Computed values

[DFT (PBEsol)] FePt₂Cu (Pmmm), ε_[010] = -2%, uniaxial: DOS near EF (about ±0.4 eV) = 0.736 states/eV per atom, largest local magnetic moment (spin contribution) = 3.067 Bohr magnetons, strain energy per atom = 2.770 meV atom⁻¹, axial stress under uniaxial loading (tensile positive) = -3.148 GPa
[PET-OMat-S (machine-learned potential)] CuAl₃ (P4/mmm): atomic volume = 14.9 Å³/atom